Crystal & Case & Theory & Remark & Fraction of sites where charge state 0 has the lowest formation energy [%] & Fraction of sites where charge state +2 has the lowest formation energy [%] \\
\hline
an O vacancy in amorphous InGaZnO4 of low density (5.53 g/cm³) & 32 sampled sites that can trap electrons, Fermi level at the conduction band minimum & HSE & a learned potential made the glass; not checked against measurements & 62 & 38 \\